Al(NMe2)3 adsorbed on bare NiAl(110) (coverage 1.08 per nm², intact) was studied in vdW-DF2, where its length of the shortest adsorbate-to-surface Al-Ni bond equals 2.44 Å.